DFT results

Crystal & Space group & System & Functional & Remark & Result \\
\hline
cubic NbN & Fm-3m, no. 225 & uniaxial strain ⊥ (111), zero transverse strain & DFT (r2SCAN) & in r2SCAN the structure is unstable, or nearly so, even before it's strained & volume strain ε$_V$ in tension at ε = 54% 54.0 %; volume strain ε$_V$ in tension at ε = 57% 57.0 %; volume strain ε$_V$ in tension at ε = 60% 60.0 % \\
first transition state in the aqueous cleavage of the Ge-O bond of Ge(OH)3-OSiH3 (a cluster model of SiGe's oxide) by F⁻ & - & no further explicit waters, etchant at 1 mol/L, associative path; at this point: Ge-F forms & B3LYP-D4/C-PCM & - & distance between the central Ge and the leaving O 1.772 Å; modulus of the imaginary frequency ω$_i$ 84 cm-1; incipient Ge–F bond length 2.680 Å; angle of the bond being formed to the leaving-group bond 87 ° \\
MgZnO$_2$ (Pmc21) with 12.5% of the Zn sites occupied by Ce (2.6×10²¹ cm⁻³) & - & ordered-alloy model, periodic arrangement of neutral dopant atoms, cell size and shape as in the undoped r2SCAN bulk & DFT (r2SCAN) & not checked against measurements; dopant states pin the Fermi level, so the carrier count is an estimate & SOC correction to E$_F$ − E$_C$ in a rigid-band model of the pristine host at equal electron density 0.000 eV \\
initially bare monoclinic WO$_3$ (001) surface after exchanging 1.8 O nm⁻² for 2 F apiece & - & reaction O(surface) + 2 HF(g) → 2 F(surface) + H2O(g), A = 1.08 nm² per surface cell & r2SCAN+rVV10 & not checked against measurements & ΔE$_r$ averaged over coverage from 0 to this value -0.95 eV; mean ΔE$_{rxn}$ from 0.9 nm⁻² up to this coverage -0.95 eV \\
Ni(CH$_2$CHCH$_2$)$_2$* dissociation to Ni(CH$_2$CHCH$_2$)* and CH$_2$CHCH$_2$* on the Si-terminated NiSi$_2$(111) surface at a precoverage of 7.8 H nm⁻² & - & lateral cell area: 1.15 nm² & RPBE//rev-vdW-DF2 & - & apparent activation energy relative to the gas-phase reactant 0.25 eV; transition-state energy relative to that on the clean surface, both referenced to the gas phase 1.69 eV \\
clean hexagonal La$_2$O$_3$(0001) & - & ordered monolayer of the thiol C10H5F17S (R-SH → RS* + H*, R = 1H,1H,2H,2H-perfluorodecyl, H* on a surface anion), 1-molecule cell, 2.49 molecules/nm² & rev-vdW-DF2 & not checked against measurements; includes a rearrangement of the surface & ΔE$_{rxn}$ per molecule (vs uncoated surface + gas, negative if favourable) -1.75 eV; monolayer formation energy per unit area from the uncoated surface and the gas (negative if favourable) -4.4 eV/nm² \\
amorphous Ta$_2$O$_5$ layer between (001)-oriented TiN electrodes with an additional 5.2 oxygen atoms per square nanometre & - & Ti atom (bonded to 5 N at 1.93 to 2.13 Å; 2.2 Å from the defect's centre; in the electrode's outer plane) at an O vacancy (1.9 Å into the amorphous Ta2O5 from the electrode's outer plane) in a stack & r2SCAN ΔSCF & atoms' shifts narrowly missed their lab check; one small model of the interface; a lower structure may be missing & change in the same atom's Ti 2p binding energy on introducing the defect -0.35 eV \\
In-Zn-O in the amorphous phase (In:Zn at. ratio 1:3) & - & O atom (bonded to 4 Zn; 3.17 Å from the defect) at an O vacancy holding one H (charge -1; as H on metal; the missing O was bonded to 3 In and 1 Zn; nearest metals Zn at 1.8 Å, In at 1.9 Å, Zn at 2.0 Å, In at 2.8 Å and In at 3.7 Å) & HSE06 on r2SCAN geometries & such values missed their lab check; a learned potential made the glass; it may ionize in a larger cell; metals trap two of the electrons, and in HSE06 such forms are almost never as stable as charge +1; includes a lasting rearrangement of the glass & nuclear quadrupole coupling constant C_Q of ¹⁷O 1.91 MHz \\
amorphous In2O3 & - & O atom (bonded to 4 In at 2.07 to 2.17 Å), defect-free, quenched sample 5 & LAK on r2SCAN geometries & such values missed their lab check; a learned potential made the glass & nuclear quadrupole coupling constant C_Q of ¹⁷O 2.16 MHz \\
hydroxylated monoclinic ZrO2(001), with 7.5 bridging OH per nm², after replacing 5.6 OH per nm² by Br & - & removal of one surface atom as ZrBr4(g), 1.07 nm² cell & rev-vdW-DF2//r2SCAN+rVV10 & not checked against measurements; an upper bound & lowest removal energy found among the sites, with any ligands supplied by the surface 3.20 eV \\
zincite (ZnO) & - & Ga$_{\mathrm{Zn}}$-V$_{\mathrm{O}}$ complex, spin-polarized, total moment 0 μB at charge state +3 and 1 μB at charge state +2, not the lowest-energy structure but a metastable one at charge state +3 & DFT (r2SCAN) & one charge is never the lowest (negative U); the pair isn't bound at some charges; from an extrapolated curve; such barriers missed their lab check, and real ones can be far lower & classical electron capture barrier at charge +3 from the configuration coordinate diagram 0.00 eV; electron capture barrier from Marcus theory (initial charge state +3) 0.00 eV; hole capture barrier from Marcus theory (initial charge state +2) 0.17 eV \\
β-Si$_3$N$_4$(0001) covered with NH$_2$ (6.0 nm⁻²) and NH (6.0 nm⁻²) & - & band of the bend of NH bonded to two Si (the lower in wavenumber of 2 such; 3 modes per cell) at the reacting site before the step N-H* + HfI4 → N-HfI3* + HI, A$_{cell}$ = 1.5 nm² & rev-vdW-DF2 & not checked against measurements & infrared band strength per cell for out-of-plane polarisation 0.4 km/mol \\
a-In–Ga–Zn–O with cation ratio In:Ga:Zn = 10:1:1 & - & Ga atom (with a share of the trapped electrons; neighbours O at 1.89, 1.89 and 1.94 Å; nearest metal In at 2.81 Å; 1.58 Å from the defect) at an O vacancy with one H 2.5 Å away (charge -1; as H on metal; the missing O was bonded to 3 In and 1 Ga; the metals nearest to the vacant site are Ga at 1.6 Å, In at 2.1 Å, In at 2.2 Å, In at 2.4 Å and In at 3.6 Å) & HSE06 ΔSCF on r2SCAN geometries & not checked against measurements; a learned potential made the glass; the structure isn't a minimum in HSE06; metals trap two of the electrons, and in HSE06 such forms are almost never as stable as charge +1; without the cell's charged background, about 0.2 eV higher per unit of positive charge & E$_B$(Ga 2p) − ⟨E$_B$(Ga 2p, defect-free film)⟩ -0.45 eV \\
cubic Y$_2$O$_3$ & Ia-3, no. 206 & Al$_{\mathrm{Y}}$-N$_{\mathrm{O}}$ complex, most stable configuration of each charge state & DFT (r2SCAN) & not checked against measurements & minimum principal component of the elastic dipole tensor, charge state -1, Fermi level at the valence band maximum (positive for expansion) -11.2 eV; middle of the three eigenvalues of the elastic dipole P, charge state q = -1, Fermi level pinned at the VBM, P > 0 for expansion -9.7 eV; highest elastic dipole principal value for the defect with charge -1, Fermi level at the top of the valence band (expansion positive) -6.6 eV \\
the reaction cyclo[CCHCH(O)CHCH]* → CHCCHCHCHO* on Pt(111) & - & - & RPBE//rev-vdW-DF2 & - & reaction barrier measured from the adsorbed reactant 0.79 eV \\
cubic GaAs & F-43m, no. 216 & Fe_Ga at the As core of the vacancy-type Frank partial, b = 1/3⟨111⟩, line direction ⟨110⟩, stacking fault on (111), lowest-energy core structure found, one defect per 16.0 Å of dislocation line & DFT (r2SCAN) & - & nearest-neighbour distance of Fe in the bulk, charge state -1 2.42 Å; q_Löwdin(Fe), bulk, defect charge -1 0.96 e; Hirshfeld-projected atomic moment of iron in the bulk for defect charge -1 3.33 μ_B \\
beta-Ga2O3 & C2/m & Mn on Ga's site, octahedral Ga site, charge +1, 3 unpaired electrons, no free-carrier scattering, 1e20 defects/cm³ & r2SCAN + T-matrix and Boltzmann transport & this method missed its lab check on dopants that give free carriers; leaves out scattering by the defect's spin or reorientation & average phonon-defect scattering rate at 1.5 THz due to the mass difference only 0.019 ns⁻¹; average phonon-defect scattering rate at 2 THz due to the mass difference only 0.069 ns⁻¹; average phonon-defect scattering rate at 3 THz due to the mass difference only 0.34 ns⁻¹; average phonon-defect scattering rate at 4 THz due to the mass difference only 2.7 ns⁻¹; average phonon-defect scattering rate at 6 THz due to the mass difference only 5.3 ns⁻¹ \\
transition state of the gas-phase silylation NbH3Cp2 + Si2H6 → NbH2(SiH3)Cp2 + SiH4 & - & on the S = 0 spin surface & ωB97X-D3(BJ) & - & breaking Nb–H bond length 1.75 Å; bond order (Mayer) of the Nb–H bond undergoing cleavage 0.65; breaking Si–Si bond length 2.43 Å; MBO of the breaking Si–Si bond 0.73; d(Nb–Si) of the forming bond 3.05 Å; Mayer bond order of the incipient Nb···Si bond 0.38 \\
4H-SiC & P6$_3$mc, no. 186 & O$_{\mathrm{C}}$-Sc$_{\mathrm{Si}}$ complex, hk configuration, C(h) and Si(k) sites, total magnetic moment 0 μ_B for q = +1 and 1 μ_B for q = 0 & DD-r2SCAN + one-dimensional multiphonon theory with HSE06 coupling & the carrier changes its orbital on the way; such values missed their lab check badly, and real capture can be far faster & direct non-radiative multiphonon capture cross-section for holes at room temperature, defect initially in charge state 0 2.5e-22 cm² \\
Ga-Zn-O in the amorphous phase (Ga:Zn at. ratio 1:1) & - & Ga atom (bonded to 4 O; 3.77 Å from the defect) at interstitial H (charge -1; as H on metal; nearest metals Ga at 1.6 Å, Zn at 1.7 Å, Zn at 2.7 Å, Ga at 2.7 Å and Ga at 3.2 Å) & HSE06 on r2SCAN geometries & such values missed their lab check; a learned potential made the glass; usually not the lowest form at this charge; includes a lasting rearrangement of the glass & nuclear quadrupole coupling constant C_Q of ⁷¹Ga 23.3 MHz \\
C & Fd-3m & Be on C's site next to Ge on C's site, in its lowest form at each charge & hybrid DFT (HSE06) & - & V$_{rel}$ (q = -1, E$_F$ = VBM) 13.1 Å³; V$_{rel}$ (q = -1, E$_F$ = CBM) 12.2 Å³; biaxial strain coefficient of the formation energy ((001) plane, tensile strain positive) in charge state -1, Fermi energy at the valence-band maximum -674 meV/%; rate of change of the formation energy with uniaxial-stress tensile strain along [110], q = -1, Fermi energy at the valence band edge, lowest value over orientations -404 meV/%; maximum strain derivative of the defect formation energy over orientations, uniaxial tension along [110], charge state -1, Fermi level at the VBM -264 meV/% \\
wurtzite AlN & P6$_3$mc, no. 186 & Tc$_{\mathrm{Al}}$, spin-polarized, total moment 0 μB at charge state 0 and 1 μB at charge state -1, not the lowest-energy structure but a metastable one at charge state -1 & hybrid DFT (HSE06) & - & mass-weighted atomic displacement between the relaxed 0 and -1 charge states 1.25 amu^½ Å; maximum atomic displacement between charge states 0 and -1 0.15 Å \\
amorphous In-Ga-Zn oxide (In:Ga:Zn = 5:1:3) & - & O atom (bonded to 2 In and 1 Zn at 2.00 to 2.20 Å), defect-free, quenched sample 6 & r2SCAN with semicore states & such values missed their lab check; a learned potential made the glass & nuclear quadrupole coupling constant C_Q of ¹⁷O 3.02 MHz \\
tetragonal MoSi$_2$ & I4/mmm, no. 139 & cleavage along a (001) plane doped with In at Si sites, C11b structure, In sheet of 2.44 nm⁻² or 1 per 4 primitive surface cells, uncharged cell, fracture plane between atomic layers spaced 1.33 Å, Si outermost on each face, relaxed cleaved surface carrying the In & DFT (r2SCAN) & - & work function (of the face with In) 4.58 eV \\
cubic Mo$_3$Si & Pm-3n, no. 223 & Cr$_3$Si-type, (001)[010] shear, other stress components relaxed & DFT (r2SCAN) & - & true shear stress at a shear strain of 1.4% 1.67 GPa; true shear stress at a shear strain of 3.5% 4.17 GPa; true shear stress at a shear strain of 7% 8.28 GPa; true shear stress at a shear strain of 10.5% 12.2 GPa; true shear stress at a shear strain of 14% 15.7 GPa; true shear stress at a shear strain of 17.5% 18.5 GPa \\
clean TiN(100) surface & - & C atom (bonded to H, 2 C and Ru; one of 5 alike) of intact adsorbed RuCpEt(CO)2, adsorption density 0.86 nm⁻² & RPBE ΔSCF on r2SCAN+rVV10 geometries & its lab check passed, but had no case like this; the hole is probably overscreened in this small cell; a charge-transfer final state, so the main line may lie higher & BE(C 1s) relative to the Fermi edge with single-line experimental calibration 285.51 eV \\
amorphous In-Zn oxide (In:Zn = 1:5) & - & Zn atom (bonded to 4 O; 3.45 Å from the defect) at an O vacancy (charge +2; the missing O was bonded to 4 Zn; nearest metals Zn at 1.9 Å, Zn at 1.9 Å, Zn at 2.1 Å, Zn at 2.3 Å and Zn at 3.4 Å) & LAK on r2SCAN geometries & such values missed their lab check; a learned potential made the glass; includes a lasting rearrangement of the glass & ⁶⁷Zn NMR quadrupolar coupling parameter C_Q -23.9 MHz \\
w-Al$_{0.67}$Sc$_{0.33}$N:(Hf,C) with Hf substituting 8.33% of cations and C substituting 8.33% of anions & - & unstressed, disorder represented by a single Al$_{28}$Sc$_{16}$Hf$_4$C$_4$N$_{44}$ quasirandom cell & DFT (LDA) & the same calculation in r2SCAN+rVV10 missed its lab check & k$_t$^2 33.0 % \\
the gas-phase dissociative ionization e⁻ + Fe(OAc)3 → Fe(OAc)2 + OAc⁺ (rearranged) + 2 e⁻ & - & - & ωB97M-V//ωB97X-D3(BJ) & not checked against measurements & thermodynamic threshold energy at 0 K 10.45 eV \\
MgO(111) with a bridging OH density of 13.1 nm⁻² & - & band of the Hf-O stretch of O bonded to Hf and three Mg (mixed with the Mg-O stretch of O bonded to Hf and three Mg; skeletal bend at Mg bonded to six O; one mode per cell) at the reacting site after the step O-H* + HfCl4 → O-HfCl3* + HCl, A$_{cell}$ = 0.9 nm² & r2SCAN+rVV10 & not checked against measurements; the product may have lower forms & infrared band strength per cell for out-of-plane polarisation 42 km/mol \\
indium-doped wurtzite Zn$_{0.67}$Mg$_{0.33}$O (4.17% of the cation sites) with 2.08% compensating cation vacancies & - & zero pressure, single Zn$_{29}$Mg$_{16}$In$_2$O$_{48}$ SQS realization, uniform (no nucleation or domain walls) switching through the layered hexagonal structure & DFT-PBEsol & not checked against measurements & energy barrier to polarisation reversal, ΔE$_b$ 36.7 meV per formula unit; E$_{reversed}$ − E$_{initial}$ (dopants fixed in place) -0.1 meV per formula unit; ½ΔP on switching, c-axis component 76.0 μC/cm² \\
c-Si & - & Sr$_{\mathrm{Si}}$, charge state +1, 1 unpaired electron, off-center Sr, free-carrier scattering neglected, defect concentration 1×10²⁰ cm⁻³ & PBEsol (partly with r2SCAN force constants) + T-matrix and Boltzmann transport & the same calculation in r2SCAN missed its lab check on dopants that give free carriers; leaves out scattering by the defect's spin or reorientation; rough, as its spin state depends on the k-points; rough, as an atom is too loosely held to be harmonic; rough, as it relaxed to another structure than r2SCAN's; that move may be an artifact of one k-point; sensitive to a small gap between the defect's levels & average phonon-defect scattering rate at 1 THz 260 ns⁻¹; average phonon-defect scattering rate at 1.5 THz 9.9 ns⁻¹; average phonon-defect scattering rate at 2 THz 170 ns⁻¹; average phonon-defect scattering rate at 3 THz 240 ns⁻¹; average phonon-defect scattering rate at 4 THz 220 ns⁻¹; average phonon-defect scattering rate at 6 THz 200 ns⁻¹ \\